InSbTe2 (R-3m, No. 166) by r2SCAN+rVV10 → calculated energy gap 0.0 eV
RuReCl6 (ruthenium rhenium chloride) (P-31m, No. 162) by r2SCAN → net magnetization 0.0 Bohr magnetons per atom